DFT results

Compound; Symmetry; Case; Method; Result
SnSi2; Pm; neutral Si vacancy (site 3 of 8), 24-atom cell, Sn-rich; DFT-PBEsol; E_f 1.70 eV
Pu4Sb3P; Pm-3m; -; DFT-PBEsol; magnetization M 2.50 μB/atom